## monoclinic CaH2PbO2Br2 [Cm], Te-on-Br substitution (Te_Br) (site 2 of 2), 1/8 substitution
r2SCAN+rVV10 results
net magnetic moment of the simulation cell (spin only): 1 μB
largest atomic spin magnetic moment: 0.501 μB

## monoclinic calcium stannate [P2_1/c], neutral native Sn interstitial (Sn_i), 40 atoms/cell
PBEsol results
max. displacement of host atoms: 1.389 Å